Simulation summary

PBEsol on HSE06 geometries predicts that a Rh interstitial defect in wurtzite gallium mononitride in P6$_{3}$mc (charge +2, spin 1/2, about Cs symmetry, nucleus: N with 4 Ga at 1.95 to 2.02 Å and 1 Rh at 2.41 Å, 2.41 Å from the atom with the most spin) has an isotropic ¹⁴N hfcc of 46.8 MHz, a ¹⁴N anisotropic hyperfine constant b (A∥ = a + 2b) of 6.76 MHz, a ¹⁴N quadrupole coupling constant e²qQ/h of -0.69 MHz and a spin density integrated over the atom's Voronoi cell of 0.144 electrons. r2SCAN on HSE06 geometries gives Tc substituting for Al in wurtzite aluminium nitride (charge +1, spin 1/2, about Cs symmetry, nucleus: N with 3 Al at 1.90 to 1.92 Å and 1 Tc at 1.96 Å, 1.96 Å from the atom with the most spin, mean of 2 alike) (remark: in a test radical the isotropic part was over 25% off the all-electron value) an isotropic ¹⁴N hfcc of -0.41 MHz and a ¹⁴N anisotropic hyperfine constant b (A∥ = a + 2b) of 1.84 MHz.